Ag2SiSSe2 (Cmc21); MS0 (remark: doubtful: it includes the strain energy of another functional's geometry); enthalpy of formation -0.26 eV per atom
KSeO4 (P-1); HSE06 hybrid DFT; enthalpy of formation -0.96 eV per atom
Cu2ZnGa2Se5 (Cm); DFT (PBEsol); enthalpy of formation -0.49 eV per atom
Au4Ag3In2 (C2/m); SevenNet-l3i5 (machine-learned potential); enthalpy of formation -0.13 eV per atom
Cu3NiAl4 (P4/mmm); MS-B86bl; enthalpy of formation -0.36 eV per atom
Au8Al3 (R-3c); r2SCAN+SOC (remark: doubtful: it includes the strain energy of another functional's geometry); enthalpy of formation -0.29 eV per atom
W2MoSe3STe2 (Cm); DFT-LDA (remark: doubtful: it includes the strain energy of another functional's geometry); enthalpy of formation -0.51 eV per atom
MgZn3SSe3 (Cm); r2SCAN meta-GGA; enthalpy of formation -1.04 eV per atom
TiTaN (P3m1); r2SCAN meta-GGA; enthalpy of formation -1.27 eV per atom
CoPTe (Pbca); WC (remark: doubtful: it includes the strain energy of another functional's geometry); enthalpy of formation -0.32 eV per atom
MgLa2Y (P4mm); r2SCAN meta-GGA; enthalpy of formation -0.04 eV per atom
FeAl6Si2 (P-62m); MACE-MPA-0 (machine-learned potential); enthalpy of formation -0.09 eV per atom
Hf2Ti4In2C (I4/mmm); DFT (PBEsol); enthalpy of formation -0.37 eV per atom
ScZr2Zn5 (I4/mmm); DFT (PBEsol); enthalpy of formation -0.31 eV per atom
TaVMo (P4/nmm); TM (remark: doubtful: it includes the strain energy of another functional's geometry); enthalpy of formation -0.08 eV per atom
Sn2PtSe2S4 (Cm); rev-vdW-DF2; enthalpy of formation -0.46 eV per atom
Rb2O4ICl (C2/m); DFT (PBEsol) (remark: doubtful: two programs disagree under PBEsol); enthalpy of formation -0.86 eV per atom
NbSn2S6 (P-31m); r2SCAN+D3(BJ); enthalpy of formation -0.76 eV per atom
TaMoSi2C4 (P3m1); rev-vdW-DF2 (remark: doubtful: it includes the strain energy of another functional's geometry); enthalpy of formation 0.08 eV per atom
La5GaSe4 (I4/m); r2SCAN meta-GGA; enthalpy of formation -1.97 eV per atom
RuRh2Ga3 (P-3m1); MS2 (remark: doubtful: it includes the strain energy of another functional's geometry); enthalpy of formation -0.67 eV per atom
MgCd4Se2Te3 (Cm); r2SCAN+rVV10 (remark: doubtful: it includes the strain energy of another functional's geometry); enthalpy of formation -0.70 eV per atom
Pt2SnBi (Pmmn); r2SCAN meta-GGA; enthalpy of formation -0.44 eV per atom
V3W3Mo (P-1); HSE06 hybrid DFT (remark: doubtful: it includes the strain energy of another functional's geometry); enthalpy of formation -0.10 eV per atom
La2AsTe (R-3m); optB88-vdW (remark: doubtful: it includes the strain energy of another functional's geometry); enthalpy of formation -1.69 eV per atom
SrMgAlSi3 (P3m1); r2SCAN meta-GGA; enthalpy of formation -0.13 eV per atom
RuSn2 (I4/mcm); SevenNet-l3i5 (machine-learned potential); enthalpy of formation -0.18 eV per atom
Cs2Li3I5 (C2/m); WC (remark: doubtful: it includes the strain energy of another functional's geometry); enthalpy of formation -1.51 eV per atom
BaSrIn2I6 (R3); r2SCAN meta-GGA; enthalpy of formation -1.53 eV per atom
La3SeO3 (R-3); DFT (PBEsol); enthalpy of formation -3.07 eV per atom
Au2AgPd7Sn2 (Cm); DFT (PBEsol); enthalpy of formation -0.28 eV per atom
PtPd5Cu6 (Cmmm); r2SCAN meta-GGA; enthalpy of formation -0.13 eV per atom